F segregated at the Σ3 (112)[1-10] symmetric tilt grain boundary in fcc Ir, most favorable interstitial site, 1 solute per 0.72 nm² of boundary / r2SCAN meta-GGA (remark: this method missed its lab check) / segregation energy from a substitutional site in bulk Ir (negative if bound) -0.27 eV